We ran r²SCAN+rVV10 on CsNbMo2S6 (P-6) and found that its bulk modulus is 31 GPa.

When RbMo4O12 (C2/m) is calculated with r²SCAN+rVV10, the energy of formation is -2.17 eV per atom.

We ran r²SCAN on MgAlSiN3 (P21) and found that its density is 3.19 g/cm³, its energy above competing phases is 1 meV/atom and its cohesive energy is 5.51 eV/atom.

When HfSeS (R-3m) is calculated with r²SCAN, the static permittivity is 26.6. As measured, HfSeS (CdI2 type, P-3m1) has a static permittivity of 37 (in the basal plane, 298 K, from oscillator fit to reflectance, infrared reflectance).